DFT results

compound & space group & system & theory & remark & result \\
\hline
rhombohedral Zn$_4$S$_3$Te & No. 160 & neutral Zn vacancy defect (Vac$_\text{Zn}$) (site 4 of 4), 32-atom cell, from the pure elements & DFT-PBEsol & doubtful & ΔE$_f$ 2.80 eV \\
triclinic HfTi$_4$N & No. 2 & Fe on the Ti site (Fe$_\text{Ti}$) (14-fold site), 1 in 24 & DFT-r2SCAN & - & DOS within ~0.4 eV of E$_F$ 0.845 states/eV per atom; near-E$_F$ spin polarization 0.80 %; net spin magnetic moment per cell 2.733 Bohr magnetons; maximum site-projected spin moment 2.546 Bohr magnetons \\
cubic ReSeTe & No. 216 & (001)-oriented surface, 15.3 Å film & PET-MAD-S 1.6 (machine-learned potential) & - & surface energy per unit area 0.57 J/m2 \\
monoclinic SnGe$_7$Se$_8$ & No. 6 & In on the Ge site (In$_\text{Ge}$) (site 5 of 7), 1 in 14 & DFT-HSE06 & - & calculated widest gap in the density of states around E$_F$ 0.887 eV; calculated gap between the highest occupied and lowest unoccupied levels 0.000 eV \\
rhombohedral InSe & - & Mn on the In site (Mn$_\text{In}$) (site 2 of 2), 1 in 14 & HISS & - & net spin magnetic moment per cell 4 Bohr magnetons; maximum site-projected spin moment 4.412 Bohr magnetons \\
orthorhombic Fe$_3$Ni$_3$Pt$_8$In$_2$ & No. 42 & - & DFT (LDA) & - & magnetization M 0.79 μB per atom \\
rhombohedral ScCuOS & No. 166 & (11$\bar{2}$0)-oriented surface, 9.0 Å film & DFT (LDA) & - & calculated bandgap 0.94 eV \\
trigonal IrPt$_2$ & No. 164 & (10$\bar{1}$0)-oriented surface, 7.2 Å film & DFT-r2SCAN & - & mean nearest-neighbor separation 2.639 Å; film thickness (nucleus to nucleus) 6.136 Å; shortest interatomic distance d$_{min}$ 2.631 Å \\
orthorhombic InGaPSb & No. 25 & (100)-oriented surface, 14.7 Å film & DFT-HSE06 & - & calculated bandgap 0.81 eV \\
CoNiAs & Pnma & (010) surface, 7.0 Å film & MACE-MPA-0 (machine-learned potential) & - & surface energy per unit area 1.45 J/m2 \\
tetragonal Y$_5$CuIn$_4$ & No. 123 & - & PET-OMat-S (machine-learned potential) & - & heat of formation -0.46 eV atom⁻¹ \\
Tl$_{3}$K$_{2}$RbI$_{6}$ & No. 12 & - & TPSS & doubtful & hole effective mass m$_h$* harmonically averaged over directions 1.434 m_0 \\
monoclinic MgSc$_5$Se$_6$ & No. 12 & (010)-oriented surface, 17.2 Å film & r²SCAN+D3(BJ)-ATM & - & DOS within ~0.2 eV of E$_F$ 0.544 states/eV per atom \\
monoclinic La$_5$TlSe$_2$S$_2$ & No. 8 & - & SOGGA & - & V/N 27.1 Å³/atom \\
Sc2Rh5ZnB2 & P4/mbm & - & DFT-r2SCAN & - & DOS within ~0.4 eV of E$_F$ 0.347 states/eV per atom \\
rhombohedral Sr$_2$CaLaNi$_8$ & No. 160 & - & DFT-PBEsol & - & DOS within ~0.4 eV of E$_F$ 0.753 states/eV per atom; ΔH$_{mix}$ relative to Ca$_3$LaNi$_8$ (R3m) and Sr$_3$LaNi$_8$ (R3m) 6.595 meV per atom \\
AuCrTe2 & R-3m & - & DFT-r2SCAN & - & V/N 28.4 Å³/atom \\
2H-CuAlO2 & P63/mmc & B substituting for Cu, 1 in 8 & mBEEF & - & calculated widest gap in the density of states around E$_F$ 1.252 eV; calculated gap between the highest occupied and lowest unoccupied levels 1.252 eV \\
BiSbSeTe2 & R-3m & sheet, 2 layers & r²SCAN+D3(BJ) & - & mean nearest-neighbor separation 3.010 Å; thickness t measured between outermost atomic centres 17.33 Å; avg. interlayer spacing 10.13 Å \\
ZrNi$_2$Ga & - & (110) surface slab, about 8 Å thick, with Al for the outermost Ga & MVS & - & DOS within ~0.2 eV of E$_F$ 0.546 states/eV per atom \\
trigonal HfZr$_2$Se$_3$Te$_3$ & No. 156 & Bi on the Te site (Bi$_\text{Te}$) (site 3 of 3), 1 in 12 & optPBE-vdW & - & DOS within ~0.4 eV of E$_F$ 0.299 states/eV per atom \\
monoclinic Zn$_3$Se$_2$Te & No. 9 & (010)-oriented surface, 12.3 Å film & DFT-PBEsol & - & ionization potential (IP) 5.45 eV \\
CrAl12 & Im-3 & (001) surface, 7.5 Å film & LDA+SOC & - & DOS within ~0.2 eV of E$_F$ 0.473 states/eV per atom; maximum site-projected spin moment 0.705 Bohr magnetons; largest single-atom μ$_{orb}$ (magnitude) 0.011 Bohr magnetons \\
Zr3SSe5 & P3m1 & neutral O interstitial, 36-atom cell, from the pure elements & DFT (LDA) & doubtful: it includes the strain energy of another functional's geometry & ΔE$_f$ -2.33 eV \\
NbSe2 & P63/mmc & Br substituting for Se (site 2 of 2), 1 in 32 & HSE12s & doubtful: the cells may differ in a second way, such as a distortion that only some of them made, so their differences needn't come from the stated change & DOS within ~0.4 eV of E$_F$ 0.459 states/eV per atom \\
tetragonal MgSc$_3$Fe$_2$ & No. 123 & (110)-oriented surface, 4.4 Å film & DFT-r2SCAN & - & mean nearest-neighbor separation 2.445 Å; film thickness (nucleus to nucleus) 3.469 Å; shortest interatomic distance d$_{min}$ 2.309 Å \\
rhombohedral La$_5$As$_4$Bi & No. 166 & (11$\bar{2}$0)-oriented surface, 4.4 Å film & DFT-r2SCAN & - & EA 2.61 eV \\
orthorhombic Fr$_4$AuBr$_3$ & No. 65 & neutral Au vacancy defect (Vac$_\text{Au}$), 32-atom cell, from the pure elements & DFT-PBEsol & - & ΔE$_f$ 0.36 eV \\
tetragonal LaPt$_3$Sb & No. 107 & (100)-oriented surface, 6.2 Å film & DFT-PBEsol & - & DOS within ~0.2 eV of E$_F$ 0.567 states/eV per atom \\
rhombohedral VNi$_2$Si$_3$ & No. 160 & As on the Si site (As$_\text{Si}$) (site 2 of 3), 1 in 12 & GAM & doubtful: it includes the strain energy of another functional's geometry & ΔE$_{sub}$ 1.30 eV \\
orthorhombic W$_2$Pd$_3$Pt$_3$ & No. 21 & - & DFT (LDA) & - & DOS within ~0.4 eV of E$_F$ 0.626 states/eV per atom \\
hexagonal Ti$_4$ZnGeC$_2$ & No. 187 & N on the C site (N$_\text{C}$), 1 in 8 & SevenNet-0 (machine-learned potential) & - & ΔE$_{sub}$ -1.71 eV \\